Simulation summary

Formula & Space group & Functional & Result & measured \\
\hline
Al1 Li1 O6 Si2 & Fmm2 & r2SCAN & E_f -3.0 eV atom⁻¹ & Al1 Li1 O6 Si2 (α-spodumene, C2/c): formation enthalpy -3055 kJ/mol, or -3.166 eV/atom \\
Th2AsON & P3m1 & HSE06 & net spin moment 0.0 μ_B/atom & - \\